Computed values

PBE0 gives the lanthanum-hydrogen pair (La<sub>Al</sub>–H<sub>i</sub>) in α-Al<sub>2</sub>O<sub>3</sub> a binding energy (positive if they attract) (La_Al(+1) + H_i(+1) → La_Al–H_i(+2)) of 0.11 eV, a binding energy (positive if they attract) (La_Al(0) + H_i(+1) → La_Al–H_i(+1)) of 0.46 eV and a binding energy (positive if they attract) (La_Al(0) + H_i(-1) → La_Al–H_i(-1)) of 0.15 eV.